First-principles data

Formula; Case; Method; Result
gaseous tris(acetylacetonato)cobalt (Co(acac)3); "C atom (bonded to H and 2 C; one of 3 alike), molecule in isolation"; PBEsol ΔSCF on r²SCAN+rVV10 geometries; "C 1s BE (vs. E_vac, one-point calibration to experiment) 289.22 eV; C 1s chemical shift referenced to the carbon atom bonded to 4 H in the free CH4 molecule -1.62 eV"
hydroxylated α-Al2O3(0001), with 15.3 bridging OH per nm²; reaction O-H* + SiH4 → O-SiH3* + H2 (first ligand exchange), 1.37 nm² cell; r²SCAN+rVV10; d(Si-O) of the new bond, product 1.69 angstrom